Task: estimate the r2SCAN+rVV10 result for Pd(111) deposited on Ti-terminated Ti2AlN(0001) (remark: this method failed its lab check).
Answer: work of separation 5.72 J m-2, work of adhesion (capped at twice the metal surface energy) 3.78 J m-2 and Young–Dupré contact angle 0 deg

Q: What does r2SCAN+rVV10 with HSE06 band edges give for ZrN(100) deposited on NaLuS2(0001) (remark: this method failed a lab check: a barrier's change between two metals on one substrate)?
A: The n-type SBH is 0.55 eV and the p-type SBH is 2.70 eV.

Q: What does r2SCAN+rVV10 give for NaTlO2(10-14) on a BP(110) substrate?
A: The work of separation is 1.35 J m-2, the shortest nearest-neighbor distance across the interface is 1.54 angstrom and the potential step due to the interface dipole is -1.13 eV.

Task: estimate the r2SCAN result for Pt alloyed with Na (T = 550 K).
Answer: most negative segregation energy -0.825 eV and volume change per solute atom 0.022 Å3

Q: What does r2SCAN with HSE06 band edges give for Hf2Si on Ga2AsSb(001) (remark: this method failed its lab check)?
A: The n-type SBH is 0.02 eV and the p-type SBH is 0.39 eV.

Q: What does r2SCAN+rVV10 give for CuAlTe2(001) on an InGaSb2(100) [zincblende (110)] substrate?
A: The work of separation is 0.52 J m-2, the shortest nearest-neighbor distance across the interface is 2.59 angstrom and the potential step due to the interface dipole is 0.65 eV.

Task: estimate the r2SCAN result for largely disordered IrZr on amorphous ZrO2 (remark: a learned potential made the glass; this method failed its lab check).
Answer: eWF 3.722 eV

Q: What does r2SCAN+rVV10 give for orthorhombic SrZrO3(010) on an Ag(100) substrate (remark: it rests on a soft mode; an idealized interface; this method failed its lab check)?
A: The relaxed-ion inverse interface capacitance is 0.1 m²/F and the relaxed-ion EOT penalty is 0.0 angstrom.

Task: estimate the r2SCAN+rVV10 with HSE06 band edges result for a BeO(0001)A/ilmenite-type CaSnO3(0001) heterostructure.
Answer: valence band offset E_v(BeO) − E_v(CaSnO3) 1.71 eV and conduction band offset E_c(BeO) − E_c(CaSnO3) 6.51 eV

Task: estimate the r2SCAN+rVV10 with HSE06 band edges result for Ru(0001) on Sn-ended CaSnO3(010) (orthorhombic perovskite structure).
Answer: n-type SBH 1.48 eV

Task: estimate the r2SCAN with HSE06 band edges result for ReB2 on InP(001) (remark: this method failed its lab check).
Answer: n-type SBH 0.31 eV and p-type SBH 1.03 eV

Q: What does r2SCAN give for CuGa2 on AlAs(001)?
A: The areal energy density of the interface is 0.74 J m-2.